Calculations on BeZnSeTe [R3m] (-2% biaxial strain in the (0001) plane) with PBEsol yield an elastic constant C33 of 138.1 GPa, an elastic constant C44 of 29.21 GPa, an energy relative to the unstrained cell of 8.526 meV/atom, a mean in-plane stress, positive in tension of -2.878 GPa, a Poisson's ratio (Hill average) of 0.287 and a longitudinal speed of sound in a polycrystal of 4.671 km/s.

With PBEsol, we obtain for ZnAl₂Se₄ [#82] (on the lattice of CdAl2Se4) an elastic constant C33 of 48.21 GPa, an elastic constant C44 of 31.29 GPa, a Poisson's ratio (Hill average) of 0.205, a longitudinal speed of sound in a polycrystal of 3.843 km/s, a transverse speed of sound in a polycrystal of 2.340 km/s and an elastic Debye temperature of 262.2 K.

Calculations on ordered Cd₀.₅Zn₀.₅S₀.₅Se₀.₅ [#156] (on the lattice of HgZnSSe) with LDA yield an elastic constant C33 of 126.4 GPa, an elastic constant C44 of 20.16 GPa, a Poisson's ratio (Hill average) of 0.331, a longitudinal speed of sound in a polycrystal of 4.217 km/s, a transverse speed of sound in a polycrystal of 2.122 km/s and an elastic Debye temperature of 249.6 K.

With PBEsol, we obtain for wurtzite BeTe an elastic constant C33 of 138.4 GPa, an elastic constant C44 of 33.24 GPa, a Poisson's ratio (Hill average) of 0.225, a longitudinal speed of sound in a polycrystal of 4.713 km/s, a transverse speed of sound in a polycrystal of 2.808 km/s and an elastic Debye temperature of 329.8 K.

Calculations on CuAu-ordered Ga₀.₅Al₀.₅As [#115] (-3.6% uniaxial strain along [001]) with PBEsol yield an elastic constant C33 of 100.8 GPa, an elastic constant C44 of 54.57 GPa, an energy relative to the unstrained cell of 6.662 meV/atom, a uniaxial stress, positive in tension of -2.485 GPa, a Poisson's ratio (Hill average) of 0.267 and a longitudinal speed of sound in a polycrystal of 5.318 km/s.

With PBEsol, we obtain for ordered ZnS₀.₅Te₀.₅ [#156] (+3% biaxial strain in the (0001) plane) an elastic constant C33 of 105.5 GPa, an elastic constant C44 of 22.58 GPa, an energy relative to the unstrained cell of 13.27 meV/atom, a mean in-plane stress, positive in tension of 3.233 GPa, a Poisson's ratio (Hill average) of 0.285 and a longitudinal speed of sound in a polycrystal of 4.104 km/s.

With PBEsol, we obtain for ilmenite-type MgGeO₃ [#148] an elastic constant C33 of 291.7 GPa, an elastic constant C44 of 85.62 GPa, a Poisson's ratio (Hill average) of 0.264, a longitudinal speed of sound in a polycrystal of 7.947 km/s, a transverse speed of sound in a polycrystal of 4.502 km/s and an elastic Debye temperature of 697.0 K. Experiment gives it a longitudinal speed of sound of 7.97 km/s (ilmenite structure, polycrystal) and a transverse speed of sound of 4.21 km/s (ilmenite structure, polycrystal).

Calculations on CuAu-ordered GaAlN2 [P-4m2] with PBEsol yield an elastic constant C33 of 274.1 GPa, an elastic constant C44 of 162.2 GPa, a Poisson's ratio (Hill average) of 0.259, a Vickers hardness (empirical estimate) of 16.84 GPa, a longitudinal speed of sound in a polycrystal of 8.506 km/s and a transverse speed of sound in a polycrystal of 4.851 km/s.

Calculations on ordered AlP₀.₅As₀.₅ [#115] with PBEsol yield an elastic constant C33 of 117.6 GPa, an elastic constant C44 of 55.25 GPa, a Poisson's ratio (Hill average) of 0.272, a Vickers hardness (empirical estimate) of 6.454 GPa, a longitudinal speed of sound in a polycrystal of 6.666 km/s and a transverse speed of sound in a polycrystal of 3.732 km/s.

Calculations on NaP₃ [#166] with PBEsol yield an elastic constant C33 of 19.96 GPa, an elastic constant C44 of 1.05 GPa, a Poisson's ratio (Hill average) of 0.440, a longitudinal speed of sound in a polycrystal of 3.146 km/s, a transverse speed of sound in a polycrystal of 1.034 km/s and an elastic Debye temperature of 112.2 K.

With PBEsol, we obtain for ordered Ga₀.₇₅Al₀.₂₅P [#115] an elastic constant C33 of 132.7 GPa, an elastic constant C44 of 64.98 GPa, a Poisson's ratio (Hill average) of 0.250, a Vickers hardness (empirical estimate) of 7.729 GPa, a longitudinal speed of sound in a polycrystal of 6.442 km/s and a transverse speed of sound in a polycrystal of 3.718 km/s.

With PBEsol, we obtain for NbMo₃N₄ [#187] an elastic constant C33 of 782.0 GPa, an elastic constant C44 of 252.4 GPa, a Poisson's ratio (Hill average) of 0.236, a longitudinal speed of sound in a polycrystal of 8.687 km/s, a transverse speed of sound in a polycrystal of 5.103 km/s and an elastic Debye temperature of 781.4 K.